## Hf3P2 [P-3m1, no. 164]
r2SCAN results
magnetization M: 0.00 Bohr magnetons per atom